trigonal Th<sub>2</sub>N<sub>2</sub>Se (P-3m1, no. 164), -1% [1-100] uniaxial strain | HSE06 | calculated VBM–CBM gap: 2.32 eV
HgTe (P63/mmc) | r2SCAN | calculated VBM–CBM gap: 0.00 eV; vs experiment: HgTe (phase not stated): band gap 0.0 eV (zero-gap material)
orthorhombic AgRbCsSb (Ama2, no. 40) | r²SCANh | calculated VBM–CBM gap: 1.96 eV
InAl3P4 (Pmm2) | HSE06 | calculated VBM–CBM gap: 2.18 eV